Calculated properties

We ran Boltzmann equation in r2SCAN on antiperovskite Ti3InC in Pm-3m (temperature: 300) and found that its mean relative phonon linewidth at 300 K (BTE, r2SCAN) is 0.50 % and its proportion of κ$_{L}$ due to wave-like phonon tunnelling at 300 K (Boltzmann equation, r2SCAN) is 1.00 %.